DFT results

Q: What does DFT-r2SCAN give for triclinic W2Te3Se3 in P-1 (remark: doubtful: it includes the strain energy of another functional's geometry)?
A: The energy of mixing from WTe3 and WSe3 in the Cmcm structure is 18.98 meV/atom.